First-principles data

crystal  symmetry  case  method  result
NbNi₄  I4/m, No. 87  using the NbPt₄ cell parameters  r2SCAN  mean distance to the nearest neighbour 2.727 Å; mean distance from the Ni site to its 12 nearest neighbours 2.813 Å
NbTi2CN2  Amm2  -  PBEsol  volume 10.2 Å³/atom